Calculated properties

Compound  Space group  Case  Method  Remark  Result  observed
Mo₂TaBC  Pmc2₁  -  MN15-L  -  electronic density of states near the Fermi level (within about 0.2 eV) 0.492 states/eV per atom  -
Zn₃Co₂Mn  Cmmm  -  PBEsol  -  net magnetic moment μ 0.88 μB/atom  -
ScNaS₂  R3̄m  -3% uniaxial strain along [11-20]  HSE06  -  theoretical minimum direct energy gap 3.399 eV  -
Pb₃FeMn₂  Cmmm  -  PET-OMat-S (machine-learned potential)  -  lowest zone-center optical phonon frequency (negative if imaginary) 43.12 1/cm  -
SnAu₄Sb  P4mm  -  PBEsol  -  mass per unit volume 14.05 g/cc; average nearest-neighbor distance 2.765 Å; unit cell dimension a 4.240 Å; lattice parameter c 6.763 Å; average first-shell bond length around the Au site 2.936 Å  -
HgPb₄S₅  R3̄m  -  PBEsol  -  ΔEf -0.44 eV atom⁻¹  -
YFeI  P-3m1  on the lattice of YGaI  LDA  -  net magnetic moment μ 0.37 μB/atom  -
CsIrS2  P63/mmc  -  PBEsol  -  ΔEf -0.75 eV atom⁻¹  -
TaSr₆O₈  Fm3̄m  -1% biaxial strain in the (001) plane  HSE06  -  theoretical band-gap energy 0.00 eV  -
Cs2PdSe2  Immm  -  r2SCAN  -  ΔEf -1.06 eV atom⁻¹  -
Ga₄AuAg₂Sr  I4/mmm  +3.6% uniaxial strain along [001]  r2SCAN  doubtful  energy relative to the unstrained structure 2.861 meV per atom  -
ordered Hf₀.₈Zr₀.₂Ni  P4/mmm  -  r2SCAN  -  ΔEf -0.40 eV atom⁻¹  -
Pb₂NiCoZr₂  P4̄m2  -  r2SCAN  -  electronic density of states near the Fermi level (within about 0.2 eV) 0.528 states/eV per atom; spin polarization P close to the Fermi level -79.21 %; VRH shear modulus G 60.55 GPa; polycrystalline Young's modulus (Hill) 154.8 GPa; C11 193.4 GPa; C12 88.92 GPa  -
W₂NbCN₂  Amm2  -1% uniaxial strain along [100]  r2SCAN  -  volume per atom 10.4 Å^3/atom  -
Mo₃Ti₅  P4/mmm  -0.75% uniaxial strain along [001]  PBEsol+DMFT  -  largest long-lived d-shell local moment in the paramagnetic state 0.190 Bohr magnetons; largest instantaneous d-electron local moment 1.764 Bohr magnetons; effective mass enhancement 1.170  -
dimolybdenum boride (Mo₂B)  P3̄1m  -  LAK  doubtful: it includes the strain energy of another functional's geometry  ΔEf -0.13 eV atom⁻¹  Mo2B (tetragonal, I4/mcm): formation enthalpy = -106.8 kJ/mol, or -0.369 eV/atom
NbLi₃S₂Se₂  Cmm2  -  HSE06  -  volume per atom 29.5 Å^3/atom  -
XeC₂O₄F₂  C2/m  -3% biaxial strain in the (100) plane  rVV10  without LO-TO splitting  highest-frequency Γ mode without LO–TO splitting 2279 1/cm  -
ordered Ba₀.₂₅Ca₀.₇₅Se  Imma  -  PBEsol+D3  doubtful: it includes the strain energy of another functional's geometry  ΔEf -2.13 eV atom⁻¹  -
La8Sb3As2S3  C2/m  +0.5% uniaxial strain along [001]  HSEsol+SOC  -  theoretical band-gap energy 0.00 eV  -
AgCo  R3̄m  at 2 GPa  HSE06  -  electronic density of states near the Fermi level (within about 0.2 eV) 0.473 states/eV per atom; spin polarization P close to the Fermi level -54.31 %; largest on-site spin moment 2.206 Bohr magnetons  -
Zr₃P₄  I4̄3d  -  SevenNet-l3i5 (machine-learned potential)  without LO-TO splitting  highest-frequency Γ mode without LO–TO splitting 297 1/cm  -
CaSe  Pm-3m  -  r2SCAN  -  harmonic average of the effective mass of holes over crystal directions 0.326 m_e  -
Ag₃Cr  Pm3̄m  -  r²SCAN+SOC  -  net magnetic moment μ 1.16 μB/atom  -